At the AM05 level, a neutral Ge<sub>Cu</sub> center (12-fold site) in trigonal Cu<sub>4</sub>Ge<sub>2</sub>Ti<sub>3</sub> in P31m, No. 157 (27-atom simulation cell) shows an electronic density of states near the Fermi level (within about 0.4 eV) of 0.603 states/eV per atom. According to DFT-LDA, a Ga<sub>Co</sub> center (site 5 of 5) in trigonal Co<sub>5</sub>Rh<sub>2</sub>Ru<sub>3</sub> in P3m1, No. 156 (20% Ga substitution) (remark: doubtful) has an electronic density of states near the Fermi level (within about 0.4 eV) of 1.246 states/eV per atom, a spin polarization near the Fermi level of 1.81 %, a net spin magnetic moment per cell of 3.071 Bohr magnetons and a maximum site-projected spin moment of 1.583 Bohr magnetons. According to r²SCAN, a neutral v<sub>Mo</sub> center in tetragonal Ge<sub>2</sub>MoSi<sub>4</sub>W<sub>2</sub> in I4mm, No. 107 (36-atom simulation cell) has an electronic density of states near the Fermi level (within about 0.4 eV) of 0.179 states/eV per atom. At the GGA-PBEsol level, tetragonal Hf<sub>2</sub>InNb<sub>2</sub> in I4/mmm, No. 139 shows an electronic density of states near the Fermi level (within about 0.4 eV) of 0.870 states/eV per atom.